RPA@r2SCAN predicts that SrTaO2 (C2/m) has a ΔEf of -1.98 eV atom⁻¹.

PET-OMat-S (machine-learned potential) predicts that Cu2CoHfSe4 (I-42m, tetragonal) has a ΔEf of -0.44 eV atom⁻¹.

MS0 gives CrNiAl2 (P4/mmm, tetragonal) a ΔEf of -0.36 eV atom⁻¹.

LDA gives Ga4B4As6BiSb (Pm, monoclinic) (remark: doubtful: it includes the strain energy of another functional's geometry) a ΔEf of 0.08 eV atom⁻¹.

SG4 predicts that Ta3V2CN4 (P3m1, trigonal) has a ΔEf of -1.04 eV atom⁻¹.

GGA-PBEsol predicts that Hf2RuPt (Pmmm, orthorhombic) (remark: doubtful: it relaxed to a cell whose proportions differ from the given one's by over 8%) has a ΔEf of -0.82 eV atom⁻¹.

MACE-MPA-0 (machine-learned potential) gives SrPtGa6 (P4/mmm, tetragonal) a ΔEf of -0.51 eV atom⁻¹.

r²SCAN gives ordered PbGe0.5Si0.5 (R3m, rhombohedral) a ΔEf of 0.32 eV atom⁻¹.